Computed values

| Compound | Space group | System | Method | Remark | Result |
|---|---|---|---|---|---|
| Ba2LaRuO6 | #148 | Y replacing Ba, 1 in 6 | DFT-r2SCAN | not the ground state | lattice parameter a 6.056 angstrom; lattice constant c 14.52 angstrom; ⟨d⟩ from the doped site to its 9 NNs 2.684 angstrom; volume change per atom -1.994 % |
| NbRu3Co2Al4 | #99 | (110) slab, 4.2 Å film | DFT-r2SCAN | doubtful | work function φ 4.6 eV |